wurtzite boron arsenide, -4.5% axial strain along [0001] at fixed cross-section / GFN1-xTB (tight binding) / energy relative to the unstrained cell 37.30 meV/atom / uniaxial stress, positive in tension -21.38 GPa
Y<sub>3</sub>RuZn<sub>2</sub> intermetallic [P4/mmm, tetragonal] / r²SCAN+rVV10 / energy of formation -0.41 eV/atom